Calculated properties

tetragonal BaWO₄, at the r²SCAN equilibrium geometry | B3LYP | theoretical band gap: 6.7 eV